Computed values

Calculations on cubic YLi₃ in Fm3̄m, #225 with PW91 yield a DOS within ~0.2 eV of E_F of 1.217 states/eV per atom, an average Fermi velocity of 2.763 10⁵ m/s, an elastic stiffness c11 of 15.69 GPa, an elastic stiffness c12 of 23.90 GPa and an elastic stiffness c44 of 1.69 GPa. Calculations on a sheet of SnSe2 (on the lattice of SnS2) with rev-vdW-DF2 yield an E_vac − E_CBM of 5.2 eV.